In$_{4}$Rh$_{3}$Ru [P4/mmm]
functional: r2SCAN
ΔH$_{f}$: -0.41 eV/atom

PuAgCaCl$_{6}$ [P$\bar{3}$1c]
functional: r²SCAN+rVV10
electron density-of-states effective mass: 18 m_0
N$_{C}$ (300 K): 1.9e+21 per cm³
energy distance to the next-lowest conduction band with the same spin orientation: 0.00 eV
energy offset to the CBM of the other spin channel: 1.61 eV
density of states effective mass of holes: 26 m_0
effective density of states in the valence band at 300 K: 3.4e+21 per cm³